{"compound": "rutile vanadium(IV) oxide", "system": "-2.4% strain applied along the [110] axis", "method": "PBEsol", "D(E) averaged from about 0.2 eV below to about 0.2 eV above E_F [states/eV per atom]": 0.498, "DOS spin polarization near E_F [%]": 89.10, "largest on-site spin moment [μ_B]": 1.041, "strain-induced change in total energy [meV atom⁻¹]": 8.896, "uniaxial tensile stress (negative in compression) [GPa]": -12.11}
{"compound": "orthorhombic CaPb2Hf3O9", "space_group": "Cmmm", "system": "P = 1.5 GPa", "method": "PBEsol", "m_e* [m0]": 0.55}
{"compound": "CuGaC4N4", "space_group": "P-43m", "method": "PBEsol", "computed VBM–CBM gap [eV]": 3.22}
{"compound": "orthorhombic Mg3LaY2Ag3", "space_group": "Amm2", "method": "HSE06", "D(E) averaged from about 0.2 eV below to about 0.2 eV above E_F [states/eV per atom]": 0.602}
{"compound": "Ti3Ru3IrPt2Sn3", "space_group": "Imm2", "system": "+2.25% uniaxial strain along [100]", "method": "HSE06", "remark": "doubtful: the average over energy may be far from the value at the Fermi level itself, and can even change the other way", "D(E) averaged from about 0.4 eV below to about 0.4 eV above E_F [states/eV per atom]": 0.226}
{"compound": "indium(I) oxide", "system": "two-dimensional (2D) nanosheet", "method": "optB88-vdW", "remark": "doubtful", "work function φ [eV]": 4.55}
{"compound": "tetragonal V5MnCo4", "space_group": "P4/mmm", "method": "PBEsol", "bulk modulus K [GPa]": 233}
{"compound": "ZrNiSi3", "space_group": "Cmmm", "method": "PBEsol", "θ_D from elastic constants [K]": 581.8}
{"compound": "trigonal Pt2Ni3Pb4", "space_group": "P3m1", "method": "PBEsol", "D(E) averaged from about 0.2 eV below to about 0.2 eV above E_F [states/eV per atom]": 0.529}
{"compound": "cubic Cr3Ge", "space_group": "Fm-3m", "method": "PBEsol", "ΔE_f [eV atom⁻¹]": 0.03}
{"compound": "monoclinic ordered In0.5Ga0.5Cl3", "space_group": "C2", "method": "rev-vdW-DF2", "atomic volume [Å³/atom]": 24.8}
{"compound": "monoclinic Ca2ZrBiO6", "space_group": "P21/c", "method": "SevenNet-l3i5 (machine-learned potential)", "atomic volume [Å³/atom]": 14.1}